First-principles data

## In2Rh3Se2 [R-3m, rhombohedral]
r2SCAN meta-GGA results
formation energy: -0.5 eV atom⁻¹

## ZnPdNiCa2 [Imm2, orthorhombic]
r2SCAN meta-GGA results
formation energy: -0.4 eV atom⁻¹